PET-MAD-S 1.6 (machine-learned potential) run on VCrH (space group Cm), +3% biaxial strain in the (001) plane finished: energy relative to the unstrained structure = 11.89 meV atom⁻¹, mean in-plane stress (negative in compression) = 7.157 GPa
DFT-PBEsol run on NbTi3O8 (space group C222), +1% biaxial strain in the (001) plane finished: net spin moment = 0.00 μB per atom